{"formula": "Ir2Sn3", "sg": "C2/c", "case": "(010) surface, 6.0 Å film", "xc": "DFT (PBEsol)", "density of states within about 0.2 eV of the Fermi level [states/eV per atom]": 0.447}
{"formula": "Mg2AuZn3", "sg": "R-3m", "case": "Cd substituting for Mg, 1 in 8", "xc": "optPBE-vdW", "density of states within about 0.4 eV of the Fermi level [states/eV per atom]": 0.247}
{"formula": "LaRhNiSnAs", "sg": "P4/nmm", "case": "(100) surface, 8.6 Å film", "xc": "DFT (r2SCAN)", "work function [eV]": 4.02}
{"formula": "SrCd6Zn2Ag2", "sg": "Amm2", "xc": "DFT (r2SCAN)", "remark": "doubtful", "energy of mixing from SrCd6Zn4 and SrCd6Ag4 in the P-6m2 structure [meV/atom]": 2.871}
{"formula": "KAuSe", "sg": "Cmcm", "case": "substitutional mercury impurity at the gold site, 1 in 8", "xc": "r²SCAN+rVV10", "substitution energy [eV]": 1.00}
{"formula": "CrIr5", "sg": "Amm2", "xc": "PET-OMat-S (machine-learned potential)", "volume [Å³/atom]": 14.1}
{"formula": "Cs2Te3", "sg": "Immm", "case": "substitutional selenium impurity at the tellurium site (4-fold site), 1 in 21", "xc": "hybrid DFT (HSE06)", "remark": "doubtful: the cells may differ in a second way, such as a distortion that only some of them made, so their differences needn't come from the stated change", "substitution energy [eV]": 0.28}
{"formula": "(1 0 0) ordered Ge2.5Si1.5C surface", "sg": "Imm2", "case": "7.2 Å film", "xc": "rev-vdW-DF2", "remark": "doubtful: it includes the strain energy of another functional's geometry", "surface energy [J/m2]": 1.05}
{"formula": "Co3Pd", "case": "(0001)-oriented slab, about 8 Å thick", "xc": "hybrid DFT (HSE06)", "net moment [μB/atom]": 1.63}
{"formula": "lisiguangite (CuPtBiS3)", "case": "(0 0 1) facet, 12.5 Å film", "xc": "vdW-DF2", "calculated band gap [eV]": 0.79}
{"formula": "ZrTaSi", "sg": "P4/nmm", "xc": "HISS", "remark": "doubtful", "density of states within about 0.2 eV of the Fermi level [states/eV per atom]": 0.298}
{"formula": "(0 0 1) Ti8Ir2Ga surface", "sg": "C2/m", "case": "11.9 Å film", "xc": "hybrid DFT (HSE06)", "calculated band gap [eV]": 0.00}
{"formula": "Cd4O2SeS", "sg": "I-4", "xc": "hybrid DFT (HSE06)", "energy of formation [eV/atom]": -0.84}
{"formula": "CuC4N2H4Cl2", "case": "two-dimensional crystal", "xc": "PBEsol+DMFT", "largest lasting moment of a d shell in the paramagnet [μB]": 0.744, "largest instantaneous moment of a d shell [μB]": 0.881}
{"formula": "YPSe4", "sg": "P-1", "xc": "HLE17", "calculated smallest direct gap [eV]": 1.592}
{"formula": "GaAl3AsSb3", "sg": "P3m1", "case": "(11-20) surface, 6.4 Å film", "xc": "hybrid DFT (HSE06)", "calculated band gap [eV]": 1.18}